[DFT (PBEsol)] wolframite-type scandium orthotantalate: mass density = 6.917 g/cm^3, mean nearest-neighbour distance = 1.955 Å, cell length a = 4.804 Å, lattice parameter b = 5.679 Å, unit cell dimension c = 5.104 Å, angle β between the conventional lattice vectors a and c = 91.44 °
[DFT (PBE)] monoclinic germanium carbide (GeC) in Pm: cell volume per atom = 12.8 A^3/atom
[DFT (PBEsol)] delta′-Ti2N in I41/amd: mass density = 4.927 g/cm^3, mean nearest-neighbour distance = 2.030 Å, cell length a = 4.106 Å, unit cell dimension c = 8.775 Å, ⟨dNN⟩ (Ti site, 3-fold coordination) = 2.050 Å; vs experiment: a = 4.149, c = 8.786 Å (δ); Ti2N (P42/mnm): density = 4.913 g/cm³ (X-ray density)
[PET-OMAD-S (machine-learned potential)] orthorhombic CuBaF4 in Cmc21, -3% uniaxial strain along [001], other dimensions held: E_strained − E_unstrained = 4.580 meV atom⁻¹, longitudinal stress in uniaxial tension (+) or compression (−) = -3.622 GPa